Simulation summary

- uncovered Pt(111) substrate, one impact of a neutral 14.3 eV Xe atom, target at 0 K, bombarded at 45° to the normal, line of incidence 1.30 and 0.93 Å from two Pt atoms in the top surface plane: r2SCAN molecular dynamics (remark: one trajectory, not a mean) total kinetic energy of the atoms remaining at the end of the 340 fs trajectory 2.74 eV, end-of-run PE gain (after 340 fs) 1.92 eV, dissipated energy E_diss from damping that mimics the surrounding solid (end of run, 340 fs) 2.11 eV
- uncovered W(100) substrate, one impact of a neutral 8 eV He atom, incident along the normal, on a line that passes 1.86 Å from W at the top and 1.91 Å from W at the top, slab at 0 K: r2SCAN molecular dynamics (remark: one trajectory, not a mean) total kinetic energy of the atoms remaining at the end of the 127 fs trajectory 0.65 eV, end-of-run PE gain (after 127 fs) 0.50 eV, dissipated energy E_diss from damping that mimics the surrounding solid (end of run, 127 fs) 0.06 eV